## alpha-aluminum oxide (space group R-3c, no. 167), P replacing O, charge 0, spin 1/2, about C2 symmetry, nucleus: Al with 6 O at 1.86 to 1.97 Å, 4.71 Å from the atom with the most spin, mean of 2 alike
DD-PBE0 on HSE06 geometries results
²⁷Al quadrupolar coupling constant: 1.99 MHz
net unpaired spin inside the atomic Voronoi polyhedron: 0.005 electrons

## wurtzite aluminum nitride (space group P6_3mc, no. 186), N on the Al site, charge +1, spin 1/2, about Cs symmetry, nucleus: Al with 4 N at 1.85 to 1.98 Å, 2.8 Å from the atom with the most spin, mean of 2 alike
r2SCAN on HSE06 geometries results
²⁷Al quadrupolar coupling constant: 8.18 MHz
net unpaired spin inside the atomic Voronoi polyhedron: 0.018 electrons

## m-hafnia, pair made of Al replacing Hf and N replacing O, charge +3, spin 1/2, on the O site with 3 Hf at a mean 2.08 Å, about C1 symmetry, nucleus: Al with 4 O at 1.81 to 1.89 Å and 1 N at 1.92 Å, part of the defect, 1.92 Å from the atom with the most spin
HSE06 hybrid DFT results
²⁷Al quadrupolar coupling constant: 11.4 MHz
asymmetry parameter of the electric-field-gradient (EFG) tensor: 0.63
net unpaired spin inside the atomic Voronoi polyhedron: 0.011 electrons
N_s↑ − N_s↓ in the atom's PAW sphere: 0.002 electrons
PAW-sphere p spin population of the atom: 0.005 electrons
d-orbital spin population in the atom's PAW sphere: 0.004 electrons

## Si2N2O (space group Cmc21), Al on Si's site next to a vacancy of O, charge 0, spin 1/2, about C1 symmetry, nucleus: Al with 3 N at 1.79 to 1.80 Å, part of the defect, 3.14 Å from the atom with the most spin
PBEsol on HSE06 geometries results
remark: this charge is never the stable one
²⁷Al quadrupolar coupling constant: 19.7 MHz
net unpaired spin inside the atomic Voronoi polyhedron: 0.197 electrons